{"formula": "tantalum nickel telluride Ta2NiTe6", "sg": "#12", "xc": "r2SCAN+rVV10", "compression modulus [GPa]": 32}